Simulation summary

La_Zr defect in an MIM stack of orthorhombic Hf0.5Zr0.5O2 between W(001) electrodes, 7.5×10¹³ defects/cm² in orthorhombic Hf0.5Zr0.5O2, on a site with 7 O neighbors, 8.1 Å from the electrode's surface plane at interface 2; HSE06 hybrid DFT (remark: one site in one model); defect charge state q at the Fermi level of the electrode -1 e; Bader electrons gained by the electrode from the defect -0.25; La–O bond length, the shortest bond of the La atom 2.23 Å; Bader partial charge of La 2.20 e
isolated neutral Xe–La diatomic system, pair energy minus the sum of the isolated-atom energies, lowest state found; scalar-relativistic r²SCAN (remark: not checked against measurements; r2SCAN's free La atom has a configuration that isn't the lowest in CCSD(T)); E_int at R = 3.25 Å 0.084 eV; E_int at R = 3.5 Å 0.003 eV; E_int at R = 3.75 Å -0.020 eV
unsupported (111) nanosheet comprising 2 cationic layers of orthorhombic Pbcn-Hf0.5Zr0.5O2, clean slab, Hf and Zr on alternating planes, indexed to a 4.9 × 5.7 × 5.2 Å bulk cell; r²SCAN+rVV10 (remark: this method missed its lab check; the film left that phase as it relaxed, and what it became depends on the search); percent change in the distance between cation planes 1 and 2 with respect to the bulk (counting inward from each surface and averaging the two) -7.5 %
(10-14) surface of CoCl2, reaction Co* + 2 Cl* + 2 Hhfac(g) → Co vacancy + Co(hfac)2(g) + 2 HCl(g) at a top Co atom (originally bonded to 5 Cl), in-plane supercell area: 1.49 nm2; rev-vdW-DF2//r²SCAN+rVV10 (remark: r2SCAN+rVV10 missed its lab check on which materials etch; another spin state is close in energy); overall reaction energy per removed atom 1.51 eV
reaction NH3* → NH2* + H* on Ru(0001) precovered with 1.3 dmpd per nm², 1.59 nm² cell, dmpd: 2,4-dimethylpentadienyl; harmonic transition-state theory on optB88-vdW//rev-vdW-DF2 (remark: the same calculation in rev-vdW-DF2 missed its lab check on clean surfaces' barriers; any barrier to entering the layer is left out); log10 of the probability of reaction per impinging gas molecule at 300 °C, provided the layer does not block it -3.9
thiophene adsorbed on 4H-SiC(0001), with one OH on each top Si atom, molecularly adsorbed at 1.02 per nm²; r²SCAN+rVV10 (remark: an idealized termination); net Bader charge of the adsorbate 0.04 e; VL shift upon adsorption -0.06 eV
the aqueous cleavage of the Si-O bond of SiF3-OSi(OH)F2 (a cluster model of SiO2) by H3PO4, 3 further explicit waters, etchant at 1 mol/L, associative path; PBE0-D3(BJ)/SMD//B3LYP-D4 (remark: this method missed its lab check; the vibrations don't confirm a saddle); G_rel of the Si–O bond-forming, H-transfer transition state TS1 (25 °C, zero at separated reactants) 26.5 kJ/mol
SiHMe3 adsorbed on hydroxylated monoclinic HfO2(-111), with 2.3 terminal OH and 2.3 bridging OH per nm², molecularly adsorbed at 0.76 per nm²; rev-vdW-DF2//r²SCAN+rVV10 (remark: not checked against measurements); adsorbate binding energy Eb (more negative = stronger binding) -0.66 eV
amorphous InGaZnO4, metal with a share of the trapped electrons at an O vacancy (charge 0); HSE06 on r²SCAN geometries (remark: such values missed their lab check, which had only other elements; a learned potential made the glass; some sites may ionize in a larger cell; some sites include a lasting rearrangement of the glass); mean abs(C_Q) of ¹¹⁵In bonded to 5 O (8 sites) 219 MHz
a shorted capacitor of polar (Pca21) HfO2 (001) between V-ended VN(111) electrodes, 8 cation planes thick, rock-salt VN strained to fit the film, abrupt single-domain model, polarization counted from cubic fluorite; RPBE on r²SCAN+rVV10 geometries (remark: not checked against measurements); through-thickness electric field in the film (positive along P, negative against it) 1.8 MV/cm
dissociation of adsorbed CH2NC(CH3)NCH into adsorbed CH2NC(CH3)NC and an adsorbed H atom on Ni-terminated δ-Ni2Si(100) (axes b < a < c); optB88-vdW//rev-vdW-DF2 (remark: the same calculation in rev-vdW-DF2 missed its lab check); forward activation barrier from the adsorbed reactant 0.71 eV
(2×1)-reconstructed Si(100) carrying one H on every dimer atom, etch step (*Si)2(*SiH)SiF + HF(g) + H2O(g) → (*Si)2SiF2 + *SiH2 + H2O(g) (HF breaking the Si-Si dimer bond, with H2O as the proton's relay), in-plane supercell area: 1.18 nm2; ωB97M-V//r²SCAN+rVV10 with a CCSD(T) cluster correction (remark: r2SCAN+rVV10 missed its lab check on barriers); energy barrier from the adsorbed state 1.25 eV; TS energy relative to separated reactants 0.53 eV; reverse activation energy from the adsorbed products 2.33 eV
BPSG with an atomic ratio B:P:Si = 3:2:14 (modeled as Si28B6P4O75), reaction B-O + H2O → B-OH + H-O of one molecule with one B-O bond, single representative site, bond length 1.37 Å, bond angle 138° at the leaving O, nearest neighbors 3 O for the attacked B and 1 B and 1 Si for the leaving O; r²SCAN+rVV10 (remark: barely checked against measurements; the glass is a bond-switching model; probably about 0.2 eV too low, to judge by coupled cluster on molecules); transition state energy ETS (referenced to the free gas and pristine glass) 0.76 eV; barrier height from the molecule's lowest-energy configuration adjacent to the bond 1.35 eV
β-silicon nitride, O_i-C_Si pair, charge-state-specific ground-state geometry; r2SCAN meta-GGA (remark: not checked against measurements); minimum eigenvalue of the elastic dipole tensor P(q = -2), electron chemical potential at the VBM (positive for a defect that expands the host) -3.1 eV; median eigenvalue of Pij for q = -2 and EF = Ev (positive = lattice expansion) 7.5 eV; highest principal component of the elastic dipole tensor, P_max (charge state -2, Fermi level at the valence band maximum, positive for expansion of the host) 11.0 eV
a 5-atom Cu cluster on bare TaC(100), unreacted with the surface; DFT (PBEsol) (remark: the same calculation in r2SCAN+rVV10 missed its lab check); energy of the heaped or upright form less the flat-lying form -0.09 eV
Si32C16O48H32 model of organosilicate glass (SiCOH) in which one bridge in four is CH2, reaction Si-O + H2 → Si-H + H-O of one molecule with one Si-O bond, single site chosen for a low-energy product: bond length 1.62 Å, Si under attack with 4 O neighbors, departing O with 2 Si neighbors and a bond angle of 162°; PBE0-D3(BJ) on r²SCAN+rVV10 geometries (remark: the same calculation in r2SCAN+rVV10 missed its lab check on reaction energies; the glass is a bond-switching model); energy change on reaction, starting from the free gas and the gas-free glass (negative when favoured) 0.73 eV
gaseous MoOCl(NMe2), name: chloro(dimethylamido)oxomolybdenum; ωB97M-V without VV10//ωB97X-D3(BJ) (remark: a ground state's spin is unsure); net dipole moment 4.38 D
PtAl2 (Fm-3m), C trapped at a vacancy of Pt, C next to 8 Al; r²SCAN+rVV10 on rescaled r²SCAN geometries (remark: not checked against measurements; a lower, broken-up form of the interstitial isn't counted); binding energy of interstitial carbon to the vacancy excluding ZPE (positive for attraction) 2.85 eV; Eb(C–vacancy) for interstitial C (positive = bound, incl. r²SCAN ZPE) 2.92 eV
NH2* on Al/Co-terminated CoAl(110), periodic surface cell of 0.91 square nanometres; r²SCAN+rVV10//rev-vdW-DF2 (remark: not checked against measurements; the slab's lower magnetic state isn't used); adlayer formation energy per adsorbate at 1.1/nm², with gaseous NH3 and H2 as reference states -0.73 eV; adlayer formation energy per adsorbate at 4.4/nm², with gaseous NH3 and H2 as reference states -0.68 eV; adlayer formation energy per adsorbate at 8.8/nm², with gaseous NH3 and H2 as reference states -0.60 eV; adlayer formation energy per adsorbate at 13.2/nm², with gaseous NH3 and H2 as reference states -0.22 eV
(021) twin interface in NiSi (MnP type); r2SCAN meta-GGA; radius of the largest interstitial hole, to the nearest nucleus 2.06 Å
polar orthorhombic (Pca21) ZrO2 with Mg on 3.12% of the cation sites and compensating vacancies on 1.56% of the O sites, coherent with the (001) plane of the polar phase at +3% biaxial strain, in its own most stable orientation, one SQS supercell (Zr31MgO63); DFT-LDA (remark: not checked against measurements); smallest of the three pseudocubic lattice parameters 4.913 Å; intermediate pseudocubic lattice constant 5.165 Å; largest of the three pseudocubic cell lengths 5.359 Å
In2O3 (amorphous), O atom (bonded to 4 In; 3.01 Å from the defect) at interstitial H (charge -1; as a hydroxyl; nearest metals In at 2.9 Å, In at 2.9 Å, In at 2.9 Å, In at 3.0 Å and In at 3.0 Å); HSE06 on r²SCAN geometries (remark: such values missed their lab check; a learned potential made the glass; it may ionize in a larger cell; metals trap two of the electrons, and in HSE06 such forms are almost never as stable as charge +1; includes a lasting rearrangement of the glass); ¹⁷O NMR quadrupolar coupling parameter C_Q 3.03 MHz
the gas-phase oxidative addition Rh(EtCp) + HCl → RhH(EtCp)Cl; CCSD(T)//ωB97X-D3(BJ) (remark: the same calculation in ωB97M-V missed its lab check on transition metals' reaction enthalpies); ΔrH(298 K) -223.9 kJ/mol
aluminum nitride (AlN), Ge_Al-C_N pair, charge-state-specific ground-state geometry; r2SCAN meta-GGA (remark: not checked against measurements); lowest principal value of the force dipole tensor at defect charge q = 0 (positive when it dilates the crystal) 5.0 eV; intermediate principal elastic dipole component, charge 0 (sign convention: positive = expansive) 5.3 eV; elastic dipole tensor, max. principal value (q = 0, > 0 for expansion) 6.0 eV